{"formula": "Si₂H₆* scission to SiH₃SiH₂* + H* over Ni-terminated δ-phase Ni₂Si (100) (lattice axes b < a < c) carrying 2.9 preadsorbed PF₃ per nm²", "case": "1.05 nm² cell", "xc": "r²SCAN+rVV10//rev-vdW-DF2", "remark": "the same calculation in rev-vdW-DF2 missed its lab check on clean surfaces' barriers; the layer rearranges into a higher form than its reference, and a lower one may exist; it may split as it lands", "activation barrier relative to the adsorbed reactant [eV]": 0.01}
{"formula": "the reaction Co(tmeda)Cl2* → Co(CH3N(CH3)CH2CHN(CH3)CH3)Cl2* + H* on Si-terminated CoSi2(111)", "case": "tmeda: tetramethylethylenediamine", "xc": "rev-vdW-DF2", "remark": "this method missed its lab check; the barrier may be far too high, as the path may not begin at the reactant's lowest pose; only an estimate, as no saddle converged", "activation barrier relative to the adsorbed reactant [eV]": 0.76, "transition-state energy relative to the gas-phase reactant [eV]": -1.59}
{"formula": "reaction Rh(C2H4)2(acac)* → Rh(C2H4)(acac)* + C2H4* on Rh(100)", "case": "acac: acetylacetonate", "xc": "RPBE//rev-vdW-DF2", "remark": "DFT didn't follow the whole path", "activation barrier relative to the adsorbed reactant [eV]": 0.14, "transition-state energy relative to the gas-phase reactant [eV]": 0.06}
{"formula": "the reaction CH3OH* → CH2OH* + H* on Mo(321) precovered with 6.3 I per nm²", "case": "1.11 nm² cell", "xc": "optB88-vdW//rev-vdW-DF2", "remark": "the same calculation in rev-vdW-DF2 missed its lab check on clean surfaces' barriers; the layer rearranges into a higher form than its reference, and a lower one may exist", "activation barrier relative to the adsorbed reactant [eV]": 1.17, "activation barrier for the back reaction starting from separately adsorbed products [eV]": 1.08, "transition-state energy relative to the gas-phase reactant [eV]": 0.40, "ΔE_TS relative to the clean surface (gas-phase reference for both) [eV]": 0.70}